Calculated properties

GGA-PBEsol predicts that rhombohedral Si5Sn3 (#160) has an E_form of 0.15 eV/atom.